Computed values

compound, symmetry, method, volume [Å³/atom]
CoIrY2Zn, Imm2, GGA-PBEsol, 18.6
KAgF6, R-3m, r²SCAN, 14.6
Ni2PSiY, I4mm, MACE-MPA-0 (machine-learned potential), 14.7
InNi6PdSbSn3, Pmm2, r²SCAN, 16.5